With rev-vdW-DF2, we obtain for a nanosheet of alpha-GeSe [Pnma, #62] (2 layers) a cleaving energy of 0.5 J/m2. Calculations on a nanosheet of VOCl [Pmmn, #59] (1 layer) with DFT (LDA) yield a cleaving energy of 0.2 J/m2. Calculations on a nanosheet of Bi2ScSbSe2Te4 [Pm, #6] (2 layers) with PBE+D3(BJ) yield a cleaving energy of 0.4 J/m2. Calculations on a nanosheet of TaMoSe4 [Cm, #8] (1 layer) with rVV10 yield a cleaving energy of 0.5 J/m2.